Calculated properties

PbO, sheet by LDA+U => IP 4.85 eV
orthorhombic ordered Sn0.5Ge0.5N in Ima2, no. 46 by r2SCAN => unit-cell parameter a 5.664 Å, lattice constant b 7.734 Å, c lattice constant 5.093 Å, ρ_calc 6.531 g cm⁻³, ⟨d_NN⟩ 1.954 Å, shortest Ge–neighbor distance in the first coordination shell 1.828 Å
trigonal potassium aluminum molybdate (KAlMo2O8) in P-3m1, no. 164, at 1.5 GPa by HSE06@PBE => calculated electronic band gap 5.75 eV
VOTe in Cmmm, on the lattice of TaOTe by PBEsol => mean density of states in a window of roughly ±0.2 eV centred on E_F 0.859 states/eV per atom, spin polarization P close to the Fermi level 77.03 %, maximum atom-resolved spin moment 1.864 μ_B
rhombohedral BiAg2InSb2 in R3m, no. 160 by PBE => ρ_calc 7.912 g cm⁻³, ⟨d_NN⟩ 2.957 Å, unit-cell parameter a 4.873 Å, c lattice constant 23.98 Å, average Ag-site bond length (first coordination sphere) 2.986 Å
orthorhombic TlMnNa2F7 in Ima2, no. 46 by PBE+U => maximum atom-resolved spin moment 4.630 μ_B
Sn3SiGe4 in Cm, -1% biaxial strain in the (001) plane by PBE0 (remark: doubtful: the k-mesh, or the interpolation on it, may be too coarse) => calculated electronic band gap 0.51 eV
Hf2PbSi in Pmn21 by PET-OMat-S (machine-learned potential) => ΔH_f -0.18 eV atom⁻¹
CoFeO4, two-dimensional crystal by PBEsol => net magnetic moment μ 0.50 μB per atom
hexagonal VRbCl3 in P63/mmc, no. 194, +0.75% biaxial strain in the (0001) plane by PBEsol => maximum atom-resolved spin moment 2.491 μ_B; vs expt.: unstrained VRbCl3 (P63/mmc): ordered moment 2.3 μB (for V, extrapolated to 0 K)
trigonal ordered In0.75Ga0.25Te0.5Se0.5 in P3m1, no. 156, -2% uniaxial strain along [1-100] by PBE+D3(BJ) => calculated electronic band gap 0.36 eV
Sc2SSeTe, two-dimensional crystal by PBE (remark: doubtful) => IP 5.56 eV
tungsten ditelluride (WTe2), two-dimensional crystal by PBE => IP 4.71 eV
Cd2AsBr in R3m by PBE+D3(BJ) => volume per atom 30.8 Å³/atom
orthorhombic zirconium disulfide (ZrS2) in Pca21, no. 29 by PBEsol => min. optical phonon freq. at Γ (imag. as negative) 86.06 cm^-1
zinc-blende gallium antimonide in F-43m, no. 216 by PET-MAD-S 1.6+D3(BJ) (machine-learned potential) => volume per atom 28.4 Å³/atom